Computed values

rVV10 predicts that Mo3 Se2 Te6 W1 in P3m1, no. 156 (remark: doubtful) has a hole mass (harmonic mean over directions) of 0.720 m_e.
As measured, SiC (P63mc) has a formation enthalpy of -65.2 kJ/mol, or -0.338 eV/atom (6H, 298 K). SevenNet-0+D3(BJ) (machine-learned potential) gives 6H-SiC in P63mc (started as P63mc) a formation energy of -0.33 eV per atom.
LDA predicts that O3 Sc1 Y1 in R-3, no. 148 has a shear modulus (Hill average) of 72.56 GPa, a Young's modulus (Hill average) of 191.2 GPa, an elastic constant C11 of 304.0 GPa, an elastic constant C12 of 158.5 GPa and an elastic constant C13 of 113.6 GPa.
r2SCAN gives Ag3 In1 in P-3m1, no. 164 ((0001)-plane biaxial strain: +2.4%) a lattice constant a of 3.100 Å, a lattice constant c of 9.333 Å, a density of 9.371 g/cm³, a mean distance to the nearest neighbour of 2.909 Å, a shortest distance from In to its first shell of neighbours of 3.006 Å and a longest distance from In to its first shell of neighbours of 3.100 Å.
MACE-MPA-0+D3(BJ) (machine-learned potential) predicts that O6 Pb1 Sr2 Ti1 in I4/m, no. 87 has a lowest optical phonon at the zone centre (negative if imaginary) of -71.55 cm⁻¹.
MACE-MPA-0 (machine-learned potential) predicts that Cd2SnSiN4 in Pc has a shear modulus (Hill average) of 54.01 GPa, a Young's modulus (Hill average) of 142.7 GPa, a Poisson's ratio (Hill average) of 0.321, a longitudinal speed of sound in a polycrystal of 5.704 km/s, a transverse speed of sound in a polycrystal of 2.930 km/s and an elastic Debye temperature of 404.3 K.
LDA gives Be1 Se2 Zn1 in P3m1, no. 156 (remark: doubtful: it includes the strain energy of another functional's geometry) a formation energy of -0.70 eV per atom.
MACE-MPA-0 (machine-learned potential) predicts that Cd3 Ga2 O6 in R3m, no. 160 (ε_[11-20] = +3%, uniaxial) has an energy relative to the unstrained cell of 1.344 meV/atom and a uniaxial stress, positive in tension of 0.950 GPa.
PBE gives Pt1 Si4 Ti1 in Amm2, no. 38 a density of states within about 0.2 eV of the Fermi level of 0.510 states/eV per atom.
PET-OMat-S (machine-learned potential) predicts that Co2 O1 Te1 in P3m1, no. 156 (ε_[11-20] = +1.2%, uniaxial) (remark: doubtful: it relaxed to a cell whose proportions differ from the given one's by over 8%) has a volume of 17.4 Å³ per atom.
PBEsol gives beta-NaS (+3% biaxial strain parallel to (11-20), zero out-of-plane strain) (remark: doubtful) a hole mass (harmonic mean over directions) of 0.930 m_e.
r2SCAN predicts that Ga1 In1 S3 in R3c, no. 161 ((0001)-plane biaxial strain: +1.5%) (remark: without LO-TO splitting) has a highest zone-center phonon frequency of 345 cm⁻¹.